{"formula": "ordered Hg0.8Cd0.2Se0.2Te0.8", "sg": "R3m", "case": "applied [11-20]–[0001] shear of +3.6%", "xc": "PBEsol", "computed energy gap [eV]": 0.00}
{"formula": "ordered HgSi0.25Ge0.75Se", "sg": "Cm", "xc": "PBEsol", "remark": "doubtful: the cell and its end members may not have kept one structure", "mixing energy relative to HgGeSe and HgSiSe in the Pmn21 structure [meV per atom]": 0.128}
{"formula": "Cu3TaS4", "sg": "P-43m", "xc": "PBEsol", "bulk modulus [GPa]": 93}
{"formula": "Nb2Hf2CN3", "sg": "P-3m1", "xc": "PBEsol", "resistivity ρ at 300 K [micro-ohm cm]": 42.0}
{"formula": "Pt2NiSc3", "sg": "P-3m1", "xc": "LDA", "electronic density of states near the Fermi level (within about 0.4 eV) [states/eV per atom]": 0.656, "mixing energy relative to ScNi and ScPt in the Pm-3m structure [meV per atom]": -13.36}
{"formula": "Al2GaBAs4", "sg": "P3m1", "xc": "HISS+SOC", "computed energy gap [eV]": 0.97}
{"formula": "Ca2Ba2As2O", "sg": "I4/mmm", "xc": "HSE06", "computed E_g (direct) [eV]": 1.123, "hole effective mass m_h* harmonically averaged over directions [m_e]": 0.291, "isotropic shear modulus μ (Hill approximation) [GPa]": 33.99, "Hill-averaged Young's modulus [GPa]": 82.71, "C11 [GPa]": 103.7, "C12 [GPa]": 32.27}
{"formula": "Al2AgNaS2Te2", "sg": "C2", "xc": "PET-OMAD-S (machine-learned potential)", "bulk modulus [GPa]": 36}